Simulation summary

When layered hexagonal (held flat) Al0.75Sc0.25N with P on 4.17% of the anion sites (stress-free, one quasi-random Al36Sc12P2N46 cell) is calculated with r²SCAN+rVV10, the Bader charge of Al (average) is 2.51 e, the Bader charge of Sc (average) is 1.87 e, the Bader charge of N (average) is -2.35 e and the Bader charge of P (average) is -2.15 e.
When (Mg, Hf) co-doped layered hexagonal AlN with 8.33% Mg and 8.33% Hf on the cation sites, layers held flat (clamped to the wurtzite phase's (0001) plane at -3% biaxial strain, one quasi-random Al40Mg4Hf4N48 cell) is calculated with r²SCAN+rVV10, the Bader charge of Al (average) is 2.52 e, the Bader charge of Mg (average) is 1.69 e, the Bader charge of Hf (average) is 2.32 e and the Bader charge of N (average) is -2.43 e.